First-principles data

- 3C-SiC, gold substitutional on silicon (AuSi), 3C polytype, charge -2, spin 1/2, about Cs symmetry, nucleus: Si with 4 C at 1.81 to 1.90 Å, 4.99 Å from the atom with the most spin: r²SCAN on HSE06 geometries (remark: the isotropic part lacks core polarization) isotropic ²⁹Si hyperfine parameter A_iso -10.8 MHz, anisotropic HF interaction constant b for ²⁹Si (defined by A∥ = a + 2b) -0.87 MHz
- Zn+Ti co-substituted rocksalt Al₀.₇₅Sc₀.₂₅N (cation-site fractions: 8.33% Zn, 8.33% Ti), cell and ions relaxed to zero stress, single Al₂₈Sc₁₂Ti₄Zn₄N₄₈ SQS cell: HSE06 on r²SCAN+rVV10 geometries (remark: this method missed its lab check) calculated band gap Eg (counting any defect levels) 1.26 eV
- beta-Si₃N₄ [P6₃/m, #176], mercury substitutional on silicon (HgSi), charge +1, spin 3/2, about C1 symmetry, nucleus: Si with 4 N at 1.71 to 1.74 Å, 3.66 Å from the atom with the most spin: r²SCAN on HSE06 geometries (remark: the ground state is unsure) integrated spin magnetization in the atom's Voronoi volume 0.001 electrons
- diamond cubic Si, tin–copper complex (Sn_Si–Cuᵢ), charge 0, spin 1/2, about C2v symmetry, nucleus: Sn with 4 Si at 2.53 to 2.59 Å and 1 Cu at 2.77 Å, part of the defect, 2.77 Å from the atom with the most spin: PBEsol on HSE06 geometries (remark: probably depends on the cell's size) integrated spin magnetization in the atom's Voronoi volume 0.009 electrons
- wurtzite AlN [P6₃mc, #186], yttrium–vacancy complex (YAl–VAl), charge -1, spin 1, about Cs symmetry, nucleus: N with 4 Al at 1.88 to 1.89 Å, 2.89 Å from the atom with the most spin, mean of 2 alike: HSE06 a_iso(¹⁴N) 1.57 MHz, nitrogen-14 anisotropic hyperfine parameter (A∥ − a)/2 0.92 MHz, ¹⁴N nuclear quadrupole coupling constant -0.08 MHz, integrated spin magnetization in the atom's Voronoi volume 0.030 electrons, atomic s spin population ρs (PAW sphere) 0.002 electrons, p-projected spin magnetization within the atom's PAW sphere 0.022 electrons
- amorphous In₂O₃, O atom (bonded to 4 In; 2.69 Å from the defect) at an O vacancy holding one H (charge +1; as H on metal; the missing O was bonded to 4 In; nearest metals In at 2.1 Å, In at 2.1 Å, In at 2.4 Å, In at 2.5 Å and In at 3.5 Å): r²SCAN (remark: such values missed their lab check; a learned potential made the glass) oxygen-17 quadrupolar coupling C_Q -1.79 MHz, asymmetry parameter η of the electric field gradient tensor 0.72
- loss of one H atom from adsorbed SiH₃CH₃ to the Si/Ti-terminated Ti₅Si₃(0001) surface, leaving SiH₂CH₃* and H*: r²SCAN+rVV10//rev-vdW-DF2 (remark: the same calculation in rev-vdW-DF2 missed its lab check; run without spin, with rev-vdW-DF2's change with spin added; the program warned about an electronic state; it probably has a faster way to split) forward barrier Ea,fwd, referenced to the adsorbed reactant 0.49 eV, saddle-point energy with respect to the gaseous reactant -2.17 eV
- zinc-blende InP [F-43m], P on In's site next to P on In's site, charge -1, spin 1/2, about C1 symmetry, nucleus: P with 3 P at 2.22 to 2.26 Å, part of the defect, 4.81 Å from the atom with the most spin: HSE06 (remark: this charge is never the stable one) integrated spin magnetization in the atom's Voronoi volume 0.002 electrons